First-principles data

## amorphous indium gallium zinc oxide with an atomic ratio of In:Ga:Zn = 3:1:1, In atom (bonded to 6 O; 3.66 Å from the defect) at an O vacancy holding two H (charge 0; as two H on metals; the missing O was bonded to 3 In and 1 Ga; nearest metals Ga at 1.8 Å, In at 2.3 Å, In at 2.7 Å, In at 2.7 Å and In at 3.4 Å)
LAK on r2SCAN geometries results
remark: such values missed their lab check, which had only other elements; a learned potential made the glass
quadrupole coupling C_Q of ¹¹⁵In: -139 MHz

## W5Si3 [I4/mcm, no. 140]
r²SCAN results
remark: not checked against measurements
Fermi surface area summed over both spins: 19.5 Å⁻²
mean Fermi velocity: 4.32 ×10⁵ m/s
density of states at the Fermi level: 0.449 states/(eV atom)

## hexagonal BN, complex of a missing nitrogen atom and hydrogen in an interstitial position (V(N)–H(i)), at the measured lattice, charge +1, spin 1/2, about Cs symmetry, nucleus: B with 1 H at 1.22 Å and 2 N at 1.42 Å, 2.77 Å from the atom with the most spin
r2SCAN on HSE06 geometries results
remark: this charge is never the stable one
quadrupole coupling eQVzz/h of ¹¹B: 4.11 MHz
net spin on the atom (in its Voronoi cell): 0.058 electrons

## hexagonal GaN, complex of phosphorus substituting for nitrogen and fluorine in an interstitial position (P(N)–F(i)), charge 0, spin 1/2, about Cs symmetry, nucleus: Ga with 4 N at 1.96 to 2.01 Å and 1 F at 2.08 Å, 3.75 Å from the atom with the most spin, mean of 2 alike
HSE06 results
remark: this charge is never the stable one; the isotropic part lacks core polarization
isotropic ⁶⁹Ga hyperfine coupling a: -11.6 MHz
axial ⁶⁹Ga hyperfine coupling b (A∥ = a + 2b): 0.47 MHz

## the gas-phase dissociative electron attachment e⁻ + nPrCOOH → CH3CH2CHC(O)OH + H⁻, parent molecule: butyric acid
PBE0-D3(BJ)//ωB97X-D3(BJ) results
remark: not checked against measurements
thermochemical threshold energy at 0 K: 3.20 eV

## cyclo[CH(CH2CH3)CH2CH2CH2CH2]_ads → cyclo[C(CH2CH3)CH2CH2CH2CH2]_ads + H_ads at the rhodium (111) surface
rev-vdW-DF2 results
remark: not checked against measurements
reaction energy (each species adsorbed separately): 0.18 eV

## In adatom on free-standing 1L 1H-WSe2 with one V_W point defect
rev-vdW-DF2 on r2SCAN+rVV10 geometries results
remark: not checked against measurements; leaving the opening costs more
barrier to pass through the sheet from its deepest site: 1.35 eV

## tetragonal SnP, (111) single crystal, in-plane transport perpendicular to [1-10], fully diffuse surface scattering (p = 0)
r2SCAN + a Boltzmann size-effect model results
remark: not checked against measurements; its bulk resistivity comes from a calculation that missed its lab check
thin-film resistivity at 295 K (5 nm thick): 109 μΩ cm
thin-film resistivity at 295 K (10 nm thick): 79.0 μΩ cm
thin-film resistivity at 295 K (20 nm thick): 61.8 μΩ cm

## HBr-mediated Ta–O bond scission in the Ta2O5 model cluster TaO(OH)2-OTaO(OH)2 in water, with 3 extra waters treated explicitly, 1 mol L⁻¹ preassembled etchant, metal first coordinates the incoming group
LC-ωPBE-D3(BJ)/SMD//B3LYP-D4 results
remark: this method missed its lab check; the metal has fewer neighbors than in many solids, so may react far more easily than its film; the metal may hold too few waters; ωB97M-V's barriers on metals are below measured ones; forms with a further bridge, which can be much lower, were left out
Gibbs energy barrier at 25 °C (largest rise from the reactants or any minimum reached first, even off the path): 61.7 kJ/mol
log10 of the Eyring rate per bond in s⁻¹ (25 °C, 1 mol/L of preassociated etchant): 2.0

## SiH3CH2CHCH2* decomposition to CH2CHCH2* + SiH3* on an Si-terminated MnP-type RhSi(011) slab with axes labelled so that b < a < c
harmonic transition-state theory on RPBE//rev-vdW-DF2 results
remark: it probably has a faster way to split
log10 of the forward rate constant in s⁻¹ (200 °C): -5.3
log10 of the forward rate constant in s⁻¹ (300 °C): -2.0
log10 of the forward rate constant in s⁻¹ (400 °C): 0.4
log10 of the backward rate constant in s⁻¹ (300 °C, per site at unit coverages): -9.3
log10 of the reaction probability per collision from the gas (300 °C): -20.0

## free-standing rutile (P42/mnm) SnO2(101) slab with 6 cation layers, 2 F in place of one O, substitution density 1 per 27 Å² on each surface
one-shot HSE06 on r2SCAN+rVV10 orbitals and geometries results
remark: not checked against measurements
surface energy (mean of both faces, relative to the crystal and free HF and H2O at 0 K): 0.62 J/m2
energy relative to the bulk rutile (P42/mnm) phase and free HF and H2O at 0 K: 174.2 meV per cation
energy change from the bare film (per O replaced by 2 F, taking up HF and giving off H2O, negative if favorable): -1.738 eV
change in ionisation energy from the bare film (from the bulk band edge, mean of both faces): 1.32 eV

## polar orthorhombic (Pca21) ZrO2 with Sc on 6.25% of the cation sites and compensating vacancies on 1.56% of the O sites, (111) film, +3% biaxial strain, Zr30Sc2O63 SQS cell, single domain, axis 1 = long axis, axis 3 ∥ P (fluorite reference)
r²SCAN results
remark: not checked against measurements; the polar phase is strongly distorted
elastic constant C11: 160 GPa
elastic constant C22: 323 GPa
elastic constant C33: 346 GPa
elastic constant C23: 83 GPa
elastic constant C13: 20 GPa
elastic constant C12: 31 GPa

## GaMe3 adsorbed on amorphous SiO2 with 4.1 Si-CH3 per nm², molecular adsorption, coverage 0.69 nm⁻²
HSE06-D3//r2SCAN+rVV10 results
remark: not checked against measurements; one small patch, and a learned potential made the glass; at best metastable, as a reacted form is lower in r2SCAN+rVV10
adsorption energy (negative if bound): -0.64 eV

## polar orthorhombic (Pca21) Hf0.5Zr0.5O2 with Mg on 3.12% of the cation sites and compensating vacancies on 1.56% of the O sites, (001) film, 0% biaxial strain, one Zr16Hf15MgO63 SQS
LDA results
remark: not checked against measurements
mean static permittivity (at fixed strain): 22.8
static permittivity normal to the film (at fixed strain): 24.0
mean optical permittivity: 5.25
static permittivity along the long axis a (at fixed strain): 19.9
static permittivity along b (at fixed strain): 24.5
static permittivity along the polar axis c (at fixed strain): 24.0

## monoclinic (P21/c) HfO2 with Al on 6.25% of the cation sites, Y on 6.25% of the cation sites and compensating vacancies on 3.12% of the O sites, stress-free, one quasi-random Hf28Al2Y2O62 cell
HSE06 results
remark: not checked against measurements
mean optical permittivity: 4.11

## splitting of chemisorbed AlHI into adsorbed AlH and an iodine adatom on Al-terminated Al3Ti(110)
r2SCAN+rVV10//rev-vdW-DF2 results
remark: this method puts whole depositions too far uphill
reaction energy (each species adsorbed separately): 0.20 eV